Simulation summary

With DFT (r2SCAN), we obtain for the (110) surface of FePd2Cu in P4/mmm (5.8 Å film) a surface energy of 1.78 J m-2.

Calculations on the (110) surface of VRh8 in I4/mmm (11.3 Å film) with HSEsol yield a calculated VBM–CBM gap of 0.00 eV.

Calculations on C16Ca3Mg5 in Fmmm with hybrid DFT (HSE06) yield an avg. distance from Ca to its 2 NNs of 2.512 angstrom.

With PBEsol+D3(BJ), we obtain for a C substitutional on O (next to 2 Cu) in distrontium copper trioxide in Immm (with 16.7% carbon) an electronic DOS in a window of about ±0.4 eV centered on the Fermi energy of 0.371 states/eV per atom.

With DD-r2SCANH, we obtain for As2Fe3Ti2 in R3m a calculated width of the largest electronic gap close to EF of 1.213 eV and a calculated energy gap between occupied and unoccupied states of 1.213 eV.

Calculations on MgO5TiZr(0 0 1) in C2/m (slab thickness = 10.2 Å) with WC yield an electron affinity (EA) of 3.76 eV.

Calculations on a Mg substitutional on Si in ThSi2-type yttrium disilicide in I41/amd (on 1 of 20 sublattice sites) with DFT (r2SCAN) yield an electronic DOS in a window of about ±0.4 eV centered on the Fermi energy of 0.399 states/eV per atom.

Calculations on a neutral Pd-on-Ag antisite (next to 3 Ag, 8 Au and 1 Pd) in PdAu7Ag4 in P-1 (24-atom cell) with DFT (r2SCAN) yield an electronic DOS in a window of about ±0.4 eV centered on the Fermi energy of 0.282 states/eV per atom.